| compound | case | functional | remark | average bond length for the stretching mode [Å] |
|---|---|---|---|---|
| SiO2(101) (α-cristobalite, 4.9 single silanols/nm²) | band of the Si-O stretch of OH bonded to Hf and Si (one mode per cell) at the reacting site after the step Ge-O-H* + HfCl4 → Ge-O-HfCl3* + HCl (earlier: GeCl4 binds at O-H and loses Cl as HCl, then H2O replaces the grafted group's Cl with OH, releasing HCl (three times)), 1.6 nm² cell | rev-vdW-DF2 | the product may have lower forms | 1.707 |